{"formula": "single interstitial Y atom in a-ZrB2", "case": "initial guess: largest voids, structure relaxed, mean across sites", "xc": "r2SCAN meta-GGA", "remark": "a learned potential made the glass", "Y Bader charge in the transition state for the lowest-barrier migration hop [e]": 1.34, "volume of the Bader basin of Y at the easiest hop's saddle [Å3]": 14.7, "magnetic moment of Y at the saddle point of the jump with the lowest migration barrier [Bohr magnetons]": 0, "distance from Y to its nearest atom at the easiest hop's saddle [Å]": 2.33}
{"formula": "hexagonal La2O3", "sg": "P-3m1", "case": "Y on La's site next to a vacancy of La, charge -3, atom: Y with 5 O at 2.19 to 2.50 Å, part of the defect", "xc": "r2SCAN meta-GGA", "ground-state Bader charge of Y [e]": 2.15}
{"formula": "α-Al2O3", "sg": "R-3c", "case": "Y on Al's site next to Y on Al's site, charge 0, atom: Y with 9 O at 2.05 to 3.06 Å, part of the defect", "xc": "r2SCAN meta-GGA", "ground-state Bader charge of Y [e]": 2.17}